{"formula": "fluorinated β-Ga₂O₃ (010) surface with an F coverage of 11.6 nm⁻²", "case": "reaction Ga(OCH3)3* → Ga vacancy + Ga(OCH3)3(g) at a top Ga atom (originally bonded to 3 F and 2 O), 1.37 nm² cell", "xc": "HSE06-D3(BJ)//r²SCAN+rVV10", "remark": "not checked against measurements; a state may be metastable; the surface is metastable, as it has a lower form", "E_des(etch product) [eV]": 5.35}
{"formula": "SiHCl₂* → SiCl₂* + H* step on the Ni-terminated δ-Ni₂Si(100) slab (axes b < a < c)", "xc": "r²SCAN+rVV10//rev-vdW-DF2", "remark": "not checked against measurements", "ΔrE for separately adsorbed species [eV]": 0.30}
{"formula": "amorphous In-Ga-Zn-O (In:Ga:Zn = 4:2:3)", "case": "In atom (bonded to 6 O; 3.78 Å from the defect) at interstitial H (charge -1; as H on metal; nearest metals Zn at 1.7 Å, In at 2.0 Å, Ga at 2.5 Å, Zn at 3.0 Å and In at 3.1 Å)", "xc": "DFT-r2SCAN", "remark": "not checked against measurements; a learned potential made the glass; usually not the lowest form at this charge; includes a lasting rearrangement of the glass; without the cell's charged background, about 0.2 eV higher per unit of positive charge; with the core hole its sign may differ", "initial-state chemical shift of the In 1s binding energy from its mean in the defect-free film [eV]": 0.10, "initial-state chemical shift of the In 1s XPS binding energy from the same atom's defect-free value [eV]": 0.08}
{"formula": "amorphous oxide of In and Ga in the atomic ratio 1:2", "case": "O atom (bonded to 1 In and 2 Ga; 2.98 Å from the defect) at interstitial H (charge -1; as H on metal; nearest metals Ga at 1.5 Å, Ga at 2.2 Å, Ga at 2.8 Å, Ga at 3.1 Å and Ga at 3.7 Å)", "xc": "DFT-r2SCAN", "remark": "not checked against measurements; a learned potential made the glass; usually not the lowest form at this charge; includes a lasting rearrangement of the glass; without the cell's charged background, about 0.2 eV higher per unit of positive charge; with the core hole its sign may differ", "initial-state chemical shift of the O 1s binding energy from its mean in the defect-free film [eV]": -0.07, "initial-state chemical shift of the O 1s XPS binding energy from the same atom's defect-free value [eV]": -0.06}
{"formula": "reaction Ru(CH2CHCHCH2)(PhEt)* → Ru(cyclo[C(CHCH3)CHCHCHCHCH])(CH2CHCHCH2)* + H* on Ru(0001) precovered with 0.6 PhEt per nm²", "case": "1.59 nm² cell, PhEt: ethylbenzene", "xc": "harmonic transition-state theory on optB88-vdW//rev-vdW-DF2", "remark": "the same calculation in rev-vdW-DF2 missed its lab check on clean surfaces' barriers; may be too fast, as any rise to the separated fragments isn't counted", "log10 k_fwd (s⁻¹) at 200 °C": 10.2, "log10 k_fwd (s⁻¹) at 300 °C": 10.7, "log10 k_fwd (s⁻¹) at 400 °C": 11.1, "log₁₀ of the reaction probability per gas-surface collision at 300 °C, without blocking by the layer": 0.0}
{"formula": "reaction Ir(C2H4)2Cp(g) + 1/4 CH3OH(g) → Ir(s) + CpH(g) + 2 C2H4(g) + 1/4 CO(g)", "xc": "RPBE//rev-vdW-DF2", "remark": "this method missed its lab check, putting depositions too far uphill", "reaction energy (electronic) [eV]": 0.02, "free energy of reaction, ΔGr, at 200 °C and a partial pressure of 1 bar for each gas [eV]": -1.64, "free energy of reaction, ΔGr, at 300 °C and a partial pressure of 1 bar for each gas [eV]": -1.96, "free energy of reaction, ΔGr, at 400 °C and a partial pressure of 1 bar for each gas [eV]": -2.27}
{"formula": "product complex of the gas-phase reaction Al(CH3CH(CH3)O)(CH3)2 + Si(OH)(OSiH3)3 → Al(CH3CH(CH3)O)(CH3)(OH) + Si(CH3)(OSiH3)3", "case": "singlet; second reactant: a molecular model of a lone silanol; surface modeled: silica", "xc": "PW6B95-D3(BJ)//ωB97X-D3(BJ)", "remark": "not checked against measurements", "H(298 K) − ΣH(free reactants, 298 K) [kJ mol⁻¹]": -142.3}
{"formula": "clean RuAl(110)", "case": "C atom (in CH3Zn; bonded to 3 H and Zn) of reacted ZnMe2 (split into CH3Zn (on Ru) and CH3 (on Al and Ru)), coverage 1.00 per nm²", "xc": "r²SCAN ΔSCF on r²SCAN+rVV10 geometries", "remark": "its lab check passed, but had no case like this; other products may be lower", "carbon 1s electron binding energy below the Fermi level after calibration against a single experimental peak [eV]": 282.95}